Simulation summary

TaNbWMo in F-43m by DFT (LDA) => energy of formation -0.12 eV per atom
Tl2GeBr3Cl2I in Cm by PET-OMat-S (machine-learned potential) => energy of formation -0.85 eV per atom